a-InGaO (In:Ga = 1:2), O atom (bonded to 1 In and 2 Ga at 1.85 to 2.21 Å), quenched structure 6, no defects by r2SCAN with semicore states (remark: such values missed their lab check; a learned potential made the glass) → ¹⁷O quadrupolar coupling constant C_Q 5.16 MHz
a-GaZnO (Ga:Zn = 1:1), Zn atom (bonded to 4 O; 2.96 Å from the defect) at an O vacancy (charge +2; the missing O was bonded to 2 Ga and 1 Zn; nearest metals Ga at 1.6 Å, Ga at 2.0 Å, Zn at 2.0 Å, Zn at 3.0 Å and Zn at 3.4 Å) by LAK on r2SCAN geometries (remark: such values missed their lab check; a learned potential made the glass; includes a lasting rearrangement of the glass) → C_Q(⁶⁷Zn) 21.1 MHz
V_N + H near the Al2O3/GaN(0001) interface, Al2O3/GaN interface 1, gallium-polar (0001) orientation of the GaN, 4.1 Å into the GaN by HSE06 (remark: one site in one model; the passivant doesn't stay bonded at the defect; this method missed its lab check) → Fermi level position above the GaN VBM where the stable charge state changes between +2 and 0 2.19 eV
free-standing Hf0.5Zr0.5O2 slab (parent phase: polar orthorhombic Pca21, orientation: (111), cation layers: 5), polarization along c, alternating Hf/Zr cation planes, 45 Å² surface cell with 1 O added per face in a peroxo configuration by one-shot HSE06 on r2SCAN+rVV10 orbitals and geometries (remark: not checked against measurements; it may have no barrier to the lower form; only metastable) → ionisation potential shift relative to the clean slab (measured from the bulk valence band maximum, averaged over the two faces) 0.14 eV
silicon carbodiimide nitride [No. 41], Sn_{C} by HSE06 (remark: this charge state isn't settled) → nearest-neighbor Sn-N distance (charge state +2) 1.91 Å, Sn displacement from the ideal lattice site, charge state +2 1.73 Å, nearest-neighbor Sn-N distance (charge state 0) 1.85 Å, Sn displacement from the ideal lattice site, charge state 0 0.59 Å, nearest-neighbor Sn-N distance (charge state -1) 1.92 Å, Sn displacement from the ideal lattice site, charge state -1 0.86 Å
a shorted capacitor of polar (Pca21) Hf0.5Zr0.5O2 (111) between Ir(111) electrodes, 6 cation planes thick, ordered alloy, fcc Ir strained to fit the film, abrupt single-domain model, polarization counted from cubic fluorite, polarized from bottom to top, with one O vacancy just under cation plane 2 from the bottom (by its place in the cubic fluorite), on a site that is fourfold in the bulk, one per 45 Å², neutral cell by LDA on r2SCAN+rVV10 geometries (remark: not checked against measurements; includes a local reversal of the film's polarization) → vacancy creation energy referred to O2 at 0 K, with no correction 4.43 eV
H atom transfer from adsorbed CHOH to the Al-terminated Ni2Al3(10-11) surface, leaving COH* by RPBE//rev-vdW-DF2 → energy barrier for the surface reaction from the adsorbed initial state 1.43 eV
Pt(111) clean surface, reaction MoCl5 → MoCl4* + Cl* (dissociative adsorption), A = 1.07 nm² per surface cell by r2SCAN+rVV10 (remark: its electronic state is in doubt) → ZPE shift of the forward reaction barrier, from the adsorbed state -0.01 eV, ZPE contribution to the saddle-point energy relative to the separated reactants 0.01 eV, ΔE_ZPE of adsorption, prior to reaction 0.02 eV, ZPE(product) − ZPE(separated reactants) 0.01 eV
iridium [No. 225], Pd randomly substituted for Ir, 12.0 defects per 100 lattice sites by PBEsol → RMS atomic displacement from lattice sites 0.02 Å, max. principal strain vs. ideal crystal of equal volume, any cell, ±2 % points 0.1 %
reaction C2* → 2 C* on Al/Co-terminated CoAl(110) precovered with 3.3 I per nm², in-plane cell area 0.91 nm² by harmonic transition-state theory on rev-vdW-DF2 (remark: this method missed its lab check on clean surfaces' barriers; the barrier may be too high, as the path starts above the reactants' lowest state; the saddle has no imaginary mode on a rigid slab; the surface itself rearranges) → decadic logarithm of the forward rate coefficient in s⁻¹ at 200 °C -6.8, decadic logarithm of the forward rate coefficient in s⁻¹ at 300 °C -3.4, decadic logarithm of the forward rate coefficient in s⁻¹ at 400 °C -1.0, 300 °C reverse rate constant per site at unit coverages, log10(k/s⁻¹) -4.8
4H-silicon carbide [No. 186], F_{C}–V_{C} center, kk configuration on C sites, total magnetic moment 0 μ_B for q = +3 and 1 μ_B for q = +2, metastable configuration for q = +3 by DD-r2SCAN (remark: from an extrapolated curve; such barriers missed their lab check, and real ones can be far lower) → classical electron trapping barrier from configuration-coordinate potential energy curves, defect charge +3 before capture 1.57 eV
vanadium nitride [No. 187], manganese impurity atoms dissolved, chemical potentials bounded by the elemental phases or spontaneous vacancy formation, competing compounds not considered by optB86b-vdW on r2SCAN geometries (remark: the same calculation in r2SCAN missed its lab check; this route is in doubt) → equilibrium activation energy Q for diffusion via N vacancies in the V-rich limit, measured from its lowest-energy site 6.28 eV, equilibrium activation energy for diffusion by the N vacancy mechanism, relative to its most stable site (N-rich limit) 14.49 eV